First-principles data

When the reaction MoF6 → MoF5* + F* at a full inhibitor layer of butanethiol (bound by BuSH → C4H9S* + ½ H2; 6.1 per nm²) on clean (110) surface of tungsten (supercell area 1.48 nm², p_gas = 10 Pa) is calculated with transition-state theory on optB88-vdW//r²SCAN+rVV10 (remark: not checked against measurements; each molecule is taken to wait as the bound ion; from a constrained structure, not a true saddle; other bonds change too; the adsorbed precursor is ionized, so this holds only at about one per cell; the inhibitors move aside, over an unknown barrier; the top may be a constrained point on the way into the layer; with estimated vibrations), the log10 of the site-normalised net rate (s⁻¹) at 250 °C, parallel reactions not considered is -9.1, the log10 of the site-normalised net rate (s⁻¹) at 400 °C, parallel reactions not considered is -5.1 and the log10 of the site-normalised net rate (s⁻¹) at 550 °C, parallel reactions not considered is -4.8.
When the reaction MoCl5 → MoCl4* + Cl* at a full inhibitor layer of benzoic acid (bound by PhCOOH → C7H5O2* + ½ H2; 5.6 per nm²) on bare TiN(100) (1.78 nm² cell, gas at 10 Pa) is calculated with transition-state theory on r²SCAN+rVV10 (remark: not checked against measurements; a surface atom is drawn up, over an unknown barrier; each molecule is taken to wait as the bound ion; from a constrained structure, not a true saddle; the adsorbed precursor is ionized, so this holds only at about one per cell; the final products' energy is unknown; with estimated vibrations), the log10 of the site-normalised net rate (s⁻¹) at 250 °C, parallel reactions not considered is -45.4, the log10 of the site-normalised net rate (s⁻¹) at 400 °C, parallel reactions not considered is -32.9 and the log10 of the site-normalised net rate (s⁻¹) at 550 °C, parallel reactions not considered is -25.6.
We ran transition-state theory on rev-vdW-DF2//r²SCAN+rVV10 on the reaction Cl* + Hf(NEtMe)4 → NEtMe* + HfCl(NEtMe)3 (Hf(NEtMe)4 = tetrakis(ethylmethylamido)hafnium) on α-cristobalite SiO2(101) with 4.9 Cl per nm² (1.63 nm² cell, gas at 10 Pa) (remark: this method missed its lab check on sticking probabilities; a lower path may exist) and found that its log10 of the site-normalised net rate (s⁻¹) at 150 °C, parallel reactions not considered is -9.9, its log10 of the site-normalised net rate (s⁻¹) at 250 °C, parallel reactions not considered is -8.9, its log10 of the site-normalised net rate (s⁻¹) at 350 °C, parallel reactions not considered is -8.2 and its log10 of the site-normalised net rate (s⁻¹) at 450 °C, parallel reactions not considered is -7.7.
We ran transition-state theory on optB88-vdW//r²SCAN+rVV10 on the reaction AlH3(NMe3) → AlH3* + NMe3* (AlH3(NMe3) = trihydrido(trimethylamine)aluminium) at a full inhibitor layer of aniline (bound by aniline → C6H6N* + ½ H2; 5.4 per nm²) on clean (111) surface of copper (supercell area 1.48 nm², p_gas = 10 Pa) (remark: not checked against measurements; a surface atom is drawn up, over an unknown barrier; an inhibitor lifts off the surface, over an unknown barrier; from a constrained structure, not a true saddle; includes a rearrangement of the surface; other bonds change too; the final products' energy is unknown; with estimated vibrations) and found that its log10 of the site-normalised net rate (s⁻¹) at 150 °C, parallel reactions not considered is -19.8, its log10 of the site-normalised net rate (s⁻¹) at 250 °C, parallel reactions not considered is -16.0 and its log10 of the site-normalised net rate (s⁻¹) at 350 °C, parallel reactions not considered is -13.4.
We ran transition-state theory on optB88-vdW//r²SCAN+rVV10 on the reaction [C4H9S]* + Ru(tmm)(CO)3 → [C4H9S]Ru(tmm)(CO)2* + CO (Ru(tmm)(CO)3 = tricarbonyl(trimethylenemethane)ruthenium) at a full inhibitor layer of butanethiol (bound by BuSH + F* → C4H9S* + HF; 4.2 per nm²), less one molecule per cell, on amorphous HfO2 surface with 6.7 F atoms per nm² (supercell area 1.19 nm², p_gas = 10 Pa) (remark: not checked against measurements; an unconfirmed saddle; one patch of a glass that a learned potential made; the separated products may be too high; the slab has a lower form; with estimated vibrations) and found that its log10 of the site-normalised net rate (s⁻¹) at 150 °C, parallel reactions not considered is -12.9, its log10 of the site-normalised net rate (s⁻¹) at 250 °C, parallel reactions not considered is -10.6 and its log10 of the site-normalised net rate (s⁻¹) at 350 °C, parallel reactions not considered is -9.1.
We ran transition-state theory on optB88-vdW//r²SCAN+rVV10 on the reaction Ru(tmm)(CO)3 → C7H5O3Ru* + H* (by C-H scission; Ru(tmm)(CO)3 = tricarbonyl(trimethylenemethane)ruthenium) at a full inhibitor layer of butyltrihydroxysilane (bound by Si(nBu)(OH)3 → SiC4H11O3* + ½ H2; 5.1 per nm²), less one molecule per cell, on bare Ru(0001) (1.57 nm² cell, gas at 10 Pa) (remark: not checked against measurements; an unconfirmed saddle; assumes that the H is carried off; the reference layer relaxed to a lower form; with estimated vibrations) and found that its log10 of the site-normalised net rate (s⁻¹) at 150 °C, parallel reactions not considered is -12.3, its log10 of the site-normalised net rate (s⁻¹) at 250 °C, parallel reactions not considered is -10.2 and its log10 of the site-normalised net rate (s⁻¹) at 350 °C, parallel reactions not considered is -8.7.